| Formula | Symmetry | Method | Density of states at the Fermi level [per eV per atom] |
|---|---|---|---|
| Pd14GaGe | Amm2 | r2SCAN | 1.04 |
| Ti6CoSe2 | P-62m | r2SCAN | 0.62 |
| Ba<sub>3</sub>Sr<sub>3</sub>In<sub>2</sub>Ga | P-62m | r2SCAN | 0.48 |
| CaYAu<sub>2</sub> | Amm2 | r2SCAN | 0.51 |